Simulation summary

Within r2SCAN+rVV10, Mg2In2Se5 [#164] is found to have a slope of E_g versus pressure of 53.8 meV/GPa, a theoretical volume deformation potential of the band gap a_V of -1.96 eV, a theoretical volume deformation potential of the minimum direct band gap of -1.96 eV and a bulk modulus of elasticity of 36.4 GPa. Within r2SCAN+rVV10, WOI2Br2 [#12] is found to have an E_form of -0.82 eV per atom. Sr2Pd4Al3 [#64] was studied in r²SCAN, where its zz component of the Sr electric-field-gradient tensor in its principal axis system equals 1.78 ×10²¹ V/m², its asymmetry parameter of the electric field gradient at Sr equals 0.14, its absolute value of eQV_zz/h at the strontium nucleus equals 13.1 MHz and its highest nuclear quadrupole resonance frequency of strontium equals 2.18 MHz. K2La(NO3)5·2H2O [#43] was studied in r²SCAN, where its electron effective mass along a equals 8.9 m_0 and its electron effective mass along c equals 29 m_0. Within r²SCAN, Cu2ZnInS4 [#121] is found to have a Bader partial charge averaged over Cu sites of 0.61 e, a Bader partial charge averaged over Zn sites of 0.94 e, a Bader partial charge averaged over In sites of 1.32 e and a Bader partial charge averaged over S sites of -0.87 e. Within r²SCAN, SrGeS2 [#26] is found to have an E above hull of 68 meV/atom, a cohesive energy (E_coh) of 4.26 eV per atom and a density ρ of 3.96 g/cc. Nb2SiTe4 [#14] was studied in r2SCAN+rVV10, where its C11 equals 151 GPa, its C12 equals 38.6 GPa, its C13 equals 9.1 GPa, its C22 equals 150 GPa, its C23 equals 12.6 GPa and its C33 equals 36.7 GPa. TiSi2O6 [Pbca] was studied in HSE, where its theoretical smallest direct gap equals 5.97 eV and its bandgap calculated with spin–orbit coupling (SOC) equals 5.96 eV. Within r2SCAN+rVV10, CsCuPo [C2/m] is found to have an effective mass of holes in the b direction of 0.14 m_0, a hole effective mass at 22 degrees from the direction perpendicular to the ab plane of 4.0 m_0 and a m_h* along [10−1] of 7.8 m_0. yttrium dichloride [#160] was studied in r2SCAN+rVV10, where its E above hull equals 33 meV/atom, its cohesive energy (E_coh) equals 4.74 eV per atom and its density ρ equals 3.48 g/cc. BaIn2P2 [#194] was studied in r2SCAN+SOC, where its valence-band spin splitting equals 0.00 meV, its linear-in-k valence-band spin-splitting parameter equals 0.00 eV Å, its SOC-induced conduction-band spin splitting equals 0.00 meV and its k-linear conduction-band spin-splitting coefficient equals 0.00 eV Å. Within r²SCAN, Sr3Mg2Al7 [R-3m] is found to have a bulk modulus of 51 GPa. Within HSE, Na3TlF7 [#8] is found to have a theoretical E_gap of 0.00 eV. NaMgH3 [Pnma] was studied in r²SCAN, where its m_e* equals 0.51 m_0. CaLaTe2 [P4/mmm] was studied in r2SCAN+rVV10, where its lightness (L*) equals 41, its CIELAB red-green coordinate a* equals 2, its CIELAB b* equals -16 and its metric chroma C*_ab equals 16. Within r2SCAN+U+rVV10, Sr3MnBr8 [C222] is found to have a theoretical smallest direct gap of 4.27 eV.